First-principles data

HfZr3STe7 [P3m1] by r2SCAN+rVV10 → lattice constant a 3.940 Å, lattice constant c 26.67 Å, density 6.379 g/cm³, mean distance to the nearest neighbour 2.842 Å
BaSrY2Se6 [Cm] by HSE12+SOC → calculated band gap 3.12 eV
TlTaF6 [R-3] by GGA-PBEsol → volume 26.0 Å³ per atom
CdLa2PbO6 [R3] by r²SCAN → density 7.515 g/cm³, mean distance to the nearest neighbour 2.230 Å, lattice constant a 5.974 Å, lattice constant c 14.87 Å, mean distance from the La site to its 3 nearest neighbours 2.383 Å
Li4BaSb2 [R-3m] by mBJ → hole mass (harmonic mean over directions) 0.406 m_e
GaCl [C2/m], +3.6% shear strain between [100] and [010] by rVV10 (remark: doubtful: it relaxed to a cell whose proportions differ from the given one's by over 8%; without LO-TO splitting) → highest zone-center phonon 291 cm⁻¹
Ba2AuP [R3m] by GGA-PBEsol → volume 34.9 Å³ per atom
LaLuZrGa2 [I-4m2] by PET-OMat-S (machine-learned potential) → elastic constant C44 31.69 GPa, Poisson's ratio (Hill average) 0.298, longitudinal speed of sound in a polycrystal 3.630 km/s, transverse speed of sound in a polycrystal 1.946 km/s, elastic Debye temperature 221.1 K
SrWF6 [P312] by PBEsol+U → shear modulus (Hill average) 10.21 GPa, Young's modulus (Hill average) 27.21 GPa, elastic constant C11 29.66 GPa, elastic constant C12 19.85 GPa, elastic constant C13 26.96 GPa, elastic constant C33 58.09 GPa
NaPN2 [I-42d], constrained to the CuPN2 lattice by r²SCAN (remark: without LO-TO splitting) → highest zone-center phonon 1218 cm⁻¹
LiCd2InS4 [I-42m] by SevenNet-0 (machine-learned potential) → elastic constant C44 22.96 GPa, Poisson's ratio (Hill average) 0.336, longitudinal speed of sound in a polycrystal 3.986 km/s, transverse speed of sound in a polycrystal 1.979 km/s, elastic Debye temperature 226.8 K
Mn5Ge [Cmmm] by DFT-LDA → density of states within about 0.2 eV of the Fermi level 1.113 states/eV per atom, spin polarisation near the Fermi level 11.60 %, largest spin moment on one atom 2.441 μB
NbW2Si6 [C222] by r2SCAN+rVV10 → density of states within about 0.2 eV of the Fermi level 0.228 states/eV per atom
AlPbO3 [P-31m], +1% [11-20] uniaxial strain, lateral dimensions fixed by GGA-PBEsol (remark: doubtful: the gap is so narrow that the bands may be crossed or inverted) → calculated band gap 0.12 eV
CsRb2TaPo4 [I-42m] by r²SCAN → volume 47.9 Å³ per atom
In6GaAlAs8 [R3m] by GGA-PBEsol (remark: without LO-TO splitting) → highest zone-center phonon 352 cm⁻¹